DFT results

crystal & system & functional & remark & initial-state indium 1s core-electron binding energy minus its mean value in the film without defects [eV] & initial-state In 1s core-level shift (CLS) from the same atom's binding energy in the pristine structure [eV] \\
\hline
amorphous In₂O₃ & In atom (bonded to 5 O; 3.35 Å from the defect) at an O vacancy (charge 0; the missing O was bonded to 3 In; nearest metals In at 1.7 Å, In at 2.1 Å, In at 2.3 Å, In at 3.3 Å and In at 4.0 Å) & r2SCAN & not checked against measurements; a learned potential made the glass; the structure isn't a minimum in HSE06; it may ionize in a larger cell; with the core hole its sign may differ & -0.02 & 0.15 \\
a-InGaZnO₄ (cooling rate 3 K/ps) & In atom (bonded to 6 O; 3.61 Å from the defect) at an O vacancy holding one H (charge +1; as H on metal; the missing O was bonded to 2 In and 1 Ga; nearest metals Ga at 1.9 Å, In at 2.0 Å, In at 2.4 Å, Ga at 3.3 Å and Zn at 3.4 Å) & r2SCAN & not checked against measurements; a learned potential made the glass; without the cell's charged background, about 0.2 eV higher per unit of positive charge; with the core hole its sign may differ & -0.04 & 0.08 \\
amorphous In-Ga-Zn-O (In:Ga:Zn = 4:2:3) & In atom (bonded to 6 O; to 5 O without the defect; 2.51 Å from the defect) at interstitial H (charge +1; as a hydroxyl; nearest metals Ga at 2.4 Å, Zn at 2.5 Å, In at 2.5 Å, Zn at 2.7 Å and In at 2.7 Å) & r2SCAN & not checked against measurements; a learned potential made the glass; without the cell's charged background, about 0.2 eV higher per unit of positive charge; with the core hole its sign may differ & 0.40 & 0.14 \\
amorphous In-Ga-Zn-O (In:Ga:Zn = 5:1:6) & In atom (bonded to 5 O; 3.91 Å from the defect) at an O vacancy holding one H (charge +1; as H on metal; the missing O was bonded to 2 In and 2 Zn; nearest metals Zn at 1.9 Å, In at 2.0 Å, In at 2.2 Å, Zn at 2.4 Å and Zn at 3.0 Å) & r2SCAN & not checked against measurements; a learned potential made the glass; without the cell's charged background, about 0.2 eV higher per unit of positive charge; with the core hole its sign may differ & 0.39 & -0.02 \\
amorphous In-Ga-Zn-O (In:Ga:Zn = 3:1:2) & In atom (bonded to 6 O; 3.60 Å from the defect) at interstitial H (charge -1; as H on metal; nearest metals Zn at 1.7 Å, Zn at 1.7 Å, In at 3.0 Å, In at 3.2 Å and Ga at 3.3 Å) & r2SCAN & not checked against measurements; a learned potential made the glass; the structure isn't a minimum in HSE06; usually not the lowest form at this charge; includes a lasting rearrangement of the glass; without the cell's charged background, about 0.2 eV higher per unit of positive charge; with the core hole its sign may differ & -0.70 & -0.21 \\
amorphous In-Ga-Zn-O (In:Ga:Zn = 2:1:1) & In atom (bonded to 6 O; to 5 O without the defect; 3.79 Å from the defect) at an O vacancy (charge +2; the missing O was bonded to 2 In and 1 Ga; nearest metals In at 2.3 Å, Ga at 2.4 Å, In at 2.4 Å, In at 2.7 Å and Ga at 3.5 Å) & r2SCAN & not checked against measurements; a learned potential made the glass; includes a lasting rearrangement of the glass; without the cell's charged background, about 0.2 eV higher per unit of positive charge; with the core hole its sign may differ & 0.01 & -0.06 \\
amorphous In-Ga oxide (In:Ga = 1:1) & In atom (bonded to 5 O; 3.35 Å from the defect) at interstitial H (charge +1; as a hydroxyl; nearest metals In at 2.7 Å, In at 2.7 Å, In at 2.9 Å, Ga at 2.9 Å and In at 3.0 Å) & r2SCAN & not checked against measurements; a learned potential made the glass; without the cell's charged background, about 0.2 eV higher per unit of positive charge; with the core hole its sign may differ & -0.13 & -0.04 \\
amorphous In-Ga-Zn-O (In:Ga:Zn = 3:1:1) & In atom (bonded to 5 O; to 6 O without the defect; 2.52 Å from the defect) at an O vacancy (charge 0; the missing O was bonded to 2 In, 1 Ga and 1 Zn; nearest metals In at 1.4 Å, Ga at 1.7 Å, Zn at 2.5 Å, In at 2.5 Å and In at 3.7 Å) & r2SCAN & not checked against measurements; a learned potential made the glass; with the core hole its sign may differ & -0.01 & 0.32 \\
amorphous In-Ga-Zn-O (In:Ga:Zn = 10:1:1) & In atom (bonded to 6 O; 2.57 Å from the defect) at interstitial H (charge -1; as H on metal; nearest metals In at 1.9 Å, In at 2.2 Å, In at 2.6 Å, In at 3.2 Å and In at 3.3 Å) & r2SCAN & not checked against measurements; a learned potential made the glass; usually not the lowest form at this charge; without the cell's charged background, about 0.2 eV higher per unit of positive charge; with the core hole its sign may differ & -0.07 & 0.07 \\
amorphous In-Zn oxide (In:Zn = 5:1) & In atom (bonded to 6 O; 3.26 Å from the defect) at interstitial H (charge -1; as H on metal; nearest metals In at 2.0 Å, In at 2.0 Å, In at 2.7 Å, In at 3.1 Å and In at 3.2 Å) & r2SCAN & not checked against measurements; a learned potential made the glass; usually not the lowest form at this charge; includes a lasting rearrangement of the glass; without the cell's charged background, about 0.2 eV higher per unit of positive charge; with the core hole its sign may differ & -0.03 & 0.05 \\
amorphous In-Ga-Zn-O (In:Ga:Zn = 5:1:3) & In atom (bonded to 6 O; 2.72 Å from the defect) at interstitial H (charge -1; as H on metal; nearest metals In at 1.8 Å, Zn at 1.9 Å, In at 2.7 Å, Zn at 2.8 Å and Zn at 3.6 Å) & r2SCAN & not checked against measurements; a learned potential made the glass; usually not the lowest form at this charge; without the cell's charged background, about 0.2 eV higher per unit of positive charge; with the core hole its sign may differ & -0.03 & 0.01 \\
amorphous In-Ga-Zn-O (In:Ga:Zn = 1:1:2) & In atom (bonded to 5 O; 3.16 Å from the defect) at interstitial H (charge -1; as H on metal; nearest metals Zn at 1.7 Å, In at 2.1 Å, Zn at 2.3 Å, Ga at 2.6 Å and In at 3.2 Å) & r2SCAN & not checked against measurements; a learned potential made the glass; usually not the lowest form at this charge; without the cell's charged background, about 0.2 eV higher per unit of positive charge; with the core hole its sign may differ & -0.28 & -0.04 \\